Task: estimate the rev-vdW-DF2 result for the reaction Rh(EtCp)(cod)* → Rh(cyclo[CH2CH2CHCHCH2CHCHCH])(EtCp)* + H* on Rh(211) (cod: 1,5-cyclooctadiene).
Answer: magnitude of the TS imaginary frequency with the slab atoms held fixed 921 cm⁻¹, net QTAIM charge on the adsorbate in the transition state -0.20 e and zero-point energy correction to the forward activation energy -0.15 eV

Task: estimate the DD-r2SCAN result for interstitial C next to S substituting for C in 4H-silicon carbide (on the hexagonal site of C, net spin 0 μB at charge 0 and 1 μB at charge -1) (remark: it has rearranged away from the named sites; such values missed their lab check).
Answer: vertical excitation energy from the defect level to the CBM, initial charge state -1 0.94 eV and photon energy of vertical emission on hole capture at charge -1, if radiative 2.56 eV

Q: What does DFT-r2SCAN give for Ta substituting for Al at the coincidence interface of NiAl(110) with Ru(0001) (substituting on the most compressed Al site, one solute atom per 0.93 nm², matched at 8:15 surface cells, rotated by 30°, Ru strained by -0.2% and -2.2%) (remark: not checked against measurements; an idealized interface, with no sites tried inside the Ru)?
A: The ΔE_seg from a substitutional site in bulk NiAl (negative = attractive) is -0.05 eV.

Q: What does DD-PBE0 on HSE06 geometries give for Y substituting for Zr in m-zirconia (charge +1, spin 1, about C1 symmetry, nucleus: Zr with 7 O at 2.09 to 2.17 Å, 2.17 Å from the atom with the most spin) (remark: a lower, rearranged state exists)?
A: The spin-up minus spin-down electron count in the atom's Voronoi cell is -0.033 electrons.

Q: What does ωB97M-V//ωB97X-D3(BJ) give for the product complex of the gas-phase ligand exchange NiCl2 + Ga(CH3)3 → Ni(CH3)Cl + Ga(CH3)2Cl (triplet) (remark: not checked against measurements)?
A: The relative enthalpy ΔH at 298 K (isolated reactants taken as zero) is -128.5 kJ mol⁻¹.

Q: What does r2SCAN+rVV10//rev-vdW-DF2 give for NH3* on C6H6-precovered Mo(321), 1.2 C6H6 nm⁻² (1.67 nm² cell) (remark: the same calculation in rev-vdW-DF2 missed its lab check on clean surfaces; the clean surface's cell may differ in width)?
A: The coverage-induced change in adsorption energy from the clean surface (positive if weaker) is 0.14 eV.

Q: What does r2SCAN+rVV10 give for the reaction Br(g) → Br(surface) on Br adsorbed on clean ZrN(100), coverage 4.8 nm⁻² (0.84 nm² cell) (remark: not checked against measurements)?
A: The mean differential reaction energy over the range from zero to this coverage is -4.13 eV.

Task: estimate the RPBE result for the O_2Ge≡Si• center near the SiO2/Ge(001) interface (1.1 Å into the amorphous SiO2 from interface 2, total charge 0, reaction: Si• + H2 → Si-H + H) (remark: one path at one site in one model; the bonds that change differ from those named; the released atom ends up bonded, not free; an end point may not be fully relaxed; the same calculation in HSE06 missed its lab check).
Answer: energy at the top of the minimum-energy path relative to the unreacted neutral dangling bond and isolated H2 1.44 eV and final-state energy relative to the isolated neutral dangling bond and gas-phase H2 0.03 eV